Simulation summary

rhombohedral LaGaO3 (R-3c) | GGA-PBEsol | electron effective mass 0.50 m_e
monoclinic ScGaAl$_{2}$N$_{4}$ (Pm, #6) | GGA-PBEsol | electron effective mass 0.28 m_e
alpha-LiSiNO, -2.4% uniaxial strain along [010] | vdW-DF-C09 | electron effective mass 0.48 m_e
rock-salt calcium sulphide, at 0.5 GPa | r2SCAN+D4 | electron effective mass 0.42 m_e
trigonal SnSi$_{5}$C$_{6}$ (P3m1, #156), -1.5% uniaxial strain along [11-20] | GGA-PBE | electron effective mass 0.43 m_e
rhombohedral hafnium orthosilicate (R$\bar{3}$m, #166), +1.5% biaxial strain in the (0001) plane | DFT-LDA | electron effective mass 0.65 m_e
rhombohedral Ag$_{3}$BiO$_{3}$ (R3c, #161) | GGA-PBEsol | electron effective mass 1.32 m_e
Zn2SnSiO6 (R3) | r2SCAN meta-GGA | electron effective mass 0.28 m_e